First-principles data

We ran HSE06 hybrid DFT on PtSnTe in P213 and found that its net spin moment is 0.00 μB/atom.
When ScZr3N4 in #221 is calculated with DFT (PBEsol), the net spin moment is 0.00 μB/atom.
When CuGePSe in #29 is calculated with r2SCAN meta-GGA, the net spin moment is 0.00 μB/atom.
We ran r²SCAN+D4 on HfVI6 in #162 and found that its net spin moment is 0.00 μB/atom.
When MgFeGe2O6 in #15 is calculated with r²SCAN+U, the net spin moment is 0.00 μB/atom.
When LaNi2P2 in #139 is calculated with DFT (PBEsol), the net spin moment is 0.00 μB/atom.
We ran r²SCAN+rVV10 on Li3Au2In3 in #160 and found that its net spin moment is 0.00 μB/atom.
We ran r²SCAN+U on HfSiO4 in #141 and found that its net spin moment is 0.00 μB/atom.
We ran r2SCAN meta-GGA on Na2W2O7 in #36 and found that its net spin moment is 0.00 μB/atom.
When ScFe4Ge2 in #136 is calculated with r2SCAN meta-GGA, the net spin moment is 0.00 μB/atom.
When Ca2ZrO4 in #55 is calculated with r2SCAN meta-GGA, the net spin moment is 0.00 μB/atom.
When POBr3 in #62 is calculated with HSE06+D3, the net spin moment is 0.00 μB/atom.
When Rb2P2S6 in #71 is calculated with r²SCAN+rVV10, the net spin moment is 0.00 μB/atom.
We ran r²SCAN+U on cadmium ferrite (CdFe2O4) and found that its net spin moment is 0.00 μB/atom.
When rock-salt ScAs in Fm-3m is calculated with r²SCAN+rVV10, the net spin moment is 0.00 μB/atom.
When RbCuTe in #129 is calculated with r²SCAN+rVV10, the net spin moment is 0.00 μB/atom.
We ran r²SCAN+rVV10 on Pb3GeTe4 in #221 and found that its net spin moment is 0.00 μB/atom.
We ran r2SCAN meta-GGA on antiperovskite Mn4N and found that its net spin moment is 1.16 μB/atom. Measurements on it find a saturation moment per atom of 0.24 μB (0 K, magnetization).
When Mg3Hg in #194 is calculated with r2SCAN meta-GGA, the net spin moment is 0.00 μB/atom.
We ran r2SCAN meta-GGA on LuFeB4 in Pbam (remark: the magnetic order is undecided) and found that its net spin moment is 0.00 μB/atom.
When NaYMnWO6 in #4 is calculated with r²SCAN+U, the net spin moment is 0.00 μB/atom.
When Ti2AlB2 in #65 is calculated with r2SCAN meta-GGA, the net spin moment is 0.00 μB/atom.
When C54 TiSi2 is calculated with revTPSS, the net spin moment is 0.00 μB/atom.
When LiAg2Cl3 in #164 is calculated with r2SCAN meta-GGA, the net spin moment is 0.00 μB/atom.